Q: What does PET-OMat-S+D3(BJ) (machine-learned potential) give for In2Ga2Te3Se3 in Cm?
A: The shear modulus (Hill average) is 13.10 GPa, the Young's modulus (Hill average) is 34.47 GPa, the highest zone-centre vibration of the computed cell is 244.4 cm⁻¹, the energy of mixing from InGaSe3 and InGaTe3 in the Cmc21 structure is 19.94 meV/atom and the Poisson's ratio (Hill average) is 0.315.

Task: estimate the MACE-MPA-0+D3(BJ) (machine-learned potential) result for Ba2AlNbO6 in Fm-3m.
Answer: shear modulus (Hill average) 102.2 GPa, Young's modulus (Hill average) 255.5 GPa, Poisson's ratio (Hill average) 0.251, longitudinal speed of sound in a polycrystal 6.945 km/s, transverse speed of sound in a polycrystal 4.007 km/s and elastic Debye temperature 566.2 K

Q: What does MACE-MPA-0 (machine-learned potential) give for CdHgZnSe3 in Cc?
A: The shear modulus (Hill average) is 15.64 GPa, the Young's modulus (Hill average) is 41.93 GPa, the highest zone-centre vibration of the computed cell is 191.5 cm⁻¹, the energy of mixing from Cd2ZnSe3 and Hg2ZnSe3 in the Imm2 structure is 0.079 meV/atom, the Poisson's ratio (Hill average) is 0.341 and the longitudinal speed of sound in a polycrystal is 3.268 km/s.

Task: estimate the SevenNet-l3i5 (machine-learned potential) result for BaCu2In in Pmma.
Answer: shear modulus (Hill average) 14.54 GPa, Young's modulus (Hill average) 38.91 GPa, highest zone-centre vibration of the computed cell 166.3 cm⁻¹, Poisson's ratio (Hill average) 0.339, longitudinal speed of sound in a polycrystal 3.005 km/s and transverse speed of sound in a polycrystal 1.485 km/s